W2IrNi in P4/mmm
functional: PET-OMat-S (machine-learned potential)
second-order elastic constant C44: 174.8 GPa
ν (Hill average): 0.302
polycrystalline P-wave velocity: 5.022 km s⁻¹
shear sound speed (polycrystalline): 2.675 km s⁻¹
elastic-constant Debye temperature T_D: 366.4 K

Ca3Al4Sn2 in P-62m
functional: MACE-MPA-0 (machine-learned potential)
second-order elastic constant C44: 27.28 GPa
ν (Hill average): 0.292
polycrystalline P-wave velocity: 4.600 km s⁻¹
shear sound speed (polycrystalline): 2.494 km s⁻¹
elastic-constant Debye temperature T_D: 287.4 K

MgScPtAu in F-43m
functional: HISS
second-order elastic constant C44: 57.20 GPa
ν (Hill average): 0.342
polycrystalline P-wave velocity: 3.986 km s⁻¹
shear sound speed (polycrystalline): 1.954 km s⁻¹
elastic-constant Debye temperature T_D: 251.2 K

LaLuP2 in P4/mmm
functional: PET-MAD-S 1.6 (machine-learned potential)
second-order elastic constant C44: 41.73 GPa
ν (Hill average): 0.230
polycrystalline P-wave velocity: 4.992 km s⁻¹
shear sound speed (polycrystalline): 2.955 km s⁻¹
elastic-constant Debye temperature T_D: 336.0 K

HgZn4SSe4 in R3m
functional: MACE-MPA-0 (machine-learned potential)
second-order elastic constant C44: 18.56 GPa
ν (Hill average): 0.318
polycrystalline P-wave velocity: 3.886 km s⁻¹
shear sound speed (polycrystalline): 2.007 km s⁻¹
elastic-constant Debye temperature T_D: 230.9 K

MnFe2ZnN in P4/mmm
functional: PET-OMat-S (machine-learned potential)
second-order elastic constant C44: 48.67 GPa
ν (Hill average): 0.245
polycrystalline P-wave velocity: 4.845 km s⁻¹
shear sound speed (polycrystalline): 2.816 km s⁻¹
elastic-constant Debye temperature T_D: 419.9 K

TaCuGe in P63/mmc
functional: PET-OMat-S (machine-learned potential)
second-order elastic constant C44: 82.57 GPa
ν (Hill average): 0.344
polycrystalline P-wave velocity: 4.427 km s⁻¹
shear sound speed (polycrystalline): 2.157 km s⁻¹
elastic-constant Debye temperature T_D: 292.7 K

Y2CS in P63/mmc
functional: DFT (PBEsol)
second-order elastic constant C44: 76.31 GPa
ν (Hill average): 0.221
polycrystalline P-wave velocity: 6.588 km s⁻¹
shear sound speed (polycrystalline): 3.944 km s⁻¹
elastic-constant Debye temperature T_D: 490.4 K

HfZrGe2As2 in P4mm
functional: SevenNet-l3i5 (machine-learned potential)
second-order elastic constant C44: 50.35 GPa
ν (Hill average): 0.294
polycrystalline P-wave velocity: 4.850 km s⁻¹
shear sound speed (polycrystalline): 2.618 km s⁻¹
elastic-constant Debye temperature T_D: 327.3 K

YTlGeI6 in P312
functional: SevenNet-l3i5 (machine-learned potential)
second-order elastic constant C44: 4.82 GPa
ν (Hill average): 0.326
polycrystalline P-wave velocity: 1.963 km s⁻¹
shear sound speed (polycrystalline): 0.997 km s⁻¹
elastic-constant Debye temperature T_D: 93.08 K

PtAlSi in F-43m
functional: DFT (PBEsol)
second-order elastic constant C44: 53.54 GPa
Drude plasma energy ħω_p averaged over directions: 7.123 eV
direction-averaged ρλ: 10.02 10⁻¹⁶ Ω m²
ν (Hill average): 0.385
polycrystalline P-wave velocity: 4.984 km s⁻¹
shear sound speed (polycrystalline): 2.158 km s⁻¹

RhSn2 in Fm-3m
functional: DFT (PBEsol)
second-order elastic constant C44: 32.08 GPa
ν (Hill average): 0.364
polycrystalline P-wave velocity: 4.230 km s⁻¹
shear sound speed (polycrystalline): 1.954 km s⁻¹
elastic-constant Debye temperature T_D: 237.4 K